First-principles data

H_O in a-InGaZnO4 (cooling rate 3 K/ps) (mean across sites) was studied in HSE06 (relaxed in HSE06) + transition-state theory with r²SCAN prefactors (remark: a learned potential made the glass; not checked against measurements; in r2SCAN it would probably ionise first at some sites), where its log10 hopping rate [s⁻¹], easiest (lowest-Ea) H hop among metals, charge +1, 100 °C equals -9.7, its log10 hopping rate [s⁻¹], easiest (lowest-Ea) H hop among metals, charge +1, 250 °C equals -3.1 and its log10 hopping rate [s⁻¹], easiest (lowest-Ea) H hop among metals, charge +1, 400 °C equals 0.7.